Simulation summary

Compound & Space group & Case & Method & Remark & Result & experiment \\
\hline
ScNb2Tc2 & I4/mmm & (107) surface & DFT-r2SCAN & - & work function φ 4.1 eV & - \\
Cd$_{12}$Hg$_5$GeSe$_6$S$_{12}$ & Cm & (101) surface plane & r²SCAN+rVV10 & - & surface energy 0.4 J m-2 & - \\
CsLa2Ir2Si7 & Cmcm & - & DFT-PBEsol & - & B$_0$ 40 GPa & - \\
BaCuB2O5 & C2 & - & DFT-r2SCAN & - & E$_{form}$ -2.4 eV per atom & - \\
Mn3CoSi6 & P-4c2 & - & DFT-r2SCAN & - & total magnetic moment per atom 0.2 μB per atom & - \\
Be$_{17}$Nb$_2$ & C2/m & - & DFT-r2SCAN & - & mass density 3.31 g/cm³; energy relative to the most stable decomposition products 37 meV per atom; cohesive energy per atom 4.25 eV per atom; total density of states (TDOS) at E$_F$ 0.19 per eV per atom & Be17Nb2 (R-3m): density 3.28 g/cm³ (powder, pycnometry) \\
SrO & R$\bar{3}$m & (01$\bar{1}$2) surface plane & DFT-r2SCAN & on (01−12), C next to Sr, H to O & energy of dissociatively adsorbed CH$_4$ with adjacent fragments, using the r²SCAN functional 0.01 eV & - \\
Al$_7$LiAs$_6$S$_2$ & P$\bar{4}$m2 & - & G0W0 from r²SCAN (with r²SCAN's spin-orbit coupling added) & - & theoretical direct QP gap (G₀W₀+SOC) 2.65 eV; theoretical minimum direct gap minus fundamental gap from G0W0 with spin-orbit coupling 0.00 eV & - \\